Calculated properties

Q: What does HSE06 give for Ir_i in sapphire (Al2O3) (charge +2, spin 1/2, about Ci symmetry, nucleus: Al with 6 O at 1.81 to 1.99 Å, 3.75 Å from the atom with the most spin, mean of 2 alike) (remark: the isotropic part lacks core polarization)?
A: The ²⁷Al Fermi contact coupling A_iso is 8.67 MHz and the ²⁷Al anisotropic hyperfine constant b (A∥ = a + 2b) is 1.30 MHz.

Q: What does HSE06 give for the B_Al-Ge_Al associate in 2H-AlN (charge 0, spin 1/2, about C1 symmetry, nucleus: Al with 4 N at 1.88 to 1.90 Å, 6.12 Å from the atom with the most spin) (remark: this charge is never the stable one; rough, as it's sensitive to the k-mesh; the isotropic part lacks core polarization)?
A: The ²⁷Al Fermi contact coupling A_iso is 37.8 MHz and the ²⁷Al anisotropic hyperfine constant b (A∥ = a + 2b) is 1.12 MHz.

Q: What does r2SCAN on HSE06 geometries give for the Al_Ge-V_O associate in tetragonal GeO2 (charge 0, spin 1/2, about C2v symmetry, nucleus: Al with 5 O at 1.77 to 1.86 Å, part of the defect, 3.72 Å from the atom with the most spin) (remark: this charge is never the stable one; the isotropic part lacks core polarization)?
A: The ²⁷Al Fermi contact coupling A_iso is 3.08 MHz and the ²⁷Al anisotropic hyperfine constant b (A∥ = a + 2b) is 1.04 MHz.

Task: estimate the r2SCAN on HSE06 geometries result for Al on Hf's site next to Y on Hf's site in HfO2 [Pca21] (charge -1, spin 1/2, about C1 symmetry, nucleus: Al with 6 O at 1.90 to 2.04 Å, part of the defect, 1.9 Å from the atom with the most spin) (remark: this charge is never the stable one; the electron may be partly the host's own; the isotropic part lacks core polarization).
Answer: ²⁷Al Fermi contact coupling A_iso -27.5 MHz and ²⁷Al anisotropic hyperfine constant b (A∥ = a + 2b) 0.76 MHz

Q: What does PBEsol on HSE06 geometries give for the Al_Si-La_Hf associate in zircon-type HfSiO4 (charge -1, spin 1/2, about C1 symmetry, nucleus: Al with 4 O at 1.69 to 1.75 Å, part of the defect, 1.75 Å from the atom with the most spin) (remark: the isotropic part lacks core polarization)?
A: The ²⁷Al Fermi contact coupling A_iso is -21.2 MHz and the ²⁷Al anisotropic hyperfine constant b (A∥ = a + 2b) is 0.76 MHz.

Task: estimate the PBEsol on HSE06 geometries result for Al on La's site next to a vacancy of O in hexagonal La2O3 [P-3m1] (charge -2, spin 1, on the O site with 4 La at a mean 2.39 Å, about C1 symmetry, nucleus: Al with 3 O at 1.83 to 1.86 Å, part of the defect, 3.91 Å from the atom with the most spin) (remark: the ground state is unsure; probably depends on the cell's size; the isotropic part lacks core polarization).
Answer: ²⁷Al Fermi contact coupling A_iso -4.91 MHz and ²⁷Al anisotropic hyperfine constant b (A∥ = a + 2b) -0.19 MHz